| Compound | Case | Theory | Remark | Energy of the parent bulk crystal relative to the bulk monoclinic (P21/c) phase [meV per cation] |
|---|---|---|---|---|
| a free-standing (101) film of 5 cation layers cut from tetragonal (P42/nmc) HfO2 | indexed on a 3.6 × 3.6 × 5.2 Å cell, with 3 NH3 taken up on each face per 45 Å² cell | LDA on r2SCAN+rVV10 geometries | not checked against measurements | 114.6 |